Crystal & Symmetry & Case & Functional & Remark & Result \\
\hline
orthorhombic Zr$_2$CoPd$_3$Ge$_3$ & Amm2 & - & DFT-HSE06 & - & average DOS within approximately ±0.4 eV of the Fermi level 0.451 states/eV per atom \\
hexagonal Pt$_3$Ni & P$\bar{6}$m2 & neutral vacancy on the Ni sublattice (V$_{\mathrm{Ni}}$), 36-atom simulation cell & DFT-HSE06 & - & average DOS within approximately ±0.4 eV of the Fermi level 0.575 states/eV per atom; spin polarization P close to the Fermi level -5.20 %; total spin magnetic moment of the cell 15.56 μB; maximum site-projected spin moment 1.378 μB \\
trigonal ordered Hf$_{0.6}$Zr$_{0.4}$S$_{1.6}$Te$_{0.4}$ & P$\bar{3}$m1 & - & rVV10 & - & average DOS within approximately ±0.4 eV of the Fermi level 0.271 states/eV per atom \\
monoclinic SrCa$_2$YSe$_4$ & P2/m & neutral Sr antisite on the Ca site (Sr$_{\mathrm{Ca}}$) (site 2 of 2), 32-atom simulation cell & mBEEF & - & average DOS within approximately ±0.4 eV of the Fermi level 0.273 states/eV per atom \\
rhombohedral Y$_8$CN$_3$ & R$\bar{3}$m & Ta substituting for Y (Ta$_{\mathrm{Y}}$) (next to 3 N), on 1 of 32 sublattice sites & DFT-HSE06 & - & average DOS within approximately ±0.4 eV of the Fermi level 0.513 states/eV per atom \\
orthorhombic AgAu$_2$Sn & Cmc2$_1$ & - & HSE12s & doubtful: it relaxed to a cell whose proportions differ from the given one's by over 8% & average DOS within approximately ±0.4 eV of the Fermi level 0.239 states/eV per atom \\
Pt2Al3 & P-3m1 & Mg substituting for Pt, 1 in 18 & DFT-HSE06 & - & average DOS within approximately ±0.4 eV of the Fermi level 0.153 states/eV per atom \\
tetragonal NbRh$_2$Pt & P4/mmm & Ta substituting for Nb (Ta$_{\mathrm{Nb}}$), on 1 of 8 sublattice sites & DFT-HSE06 & - & average DOS within approximately ±0.4 eV of the Fermi level 0.457 states/eV per atom \\